DFT results

| Compound | Symmetry | Theory | Result |
|---|---|---|---|
| MgIrB4 | No. 55 | r²SCAN | N(EF) 0.11 per eV per atom |
| Ba2Pd6GeBi | No. 12 | r²SCAN | unscreened plasma frequency 2.70 eV; rms Fermi velocity ⟨v_F²⟩^(1/2) 4.06 ×10⁵ m/s; ρ0 × λ 29.7 ×10⁻¹⁶ Ω m²; lowest Drude plasma frequency 2.02 eV; largest principal value of ωp 3.08 eV; resistivity–mean free path product along the best axis 24.4 ×10⁻¹⁶ Ω m² |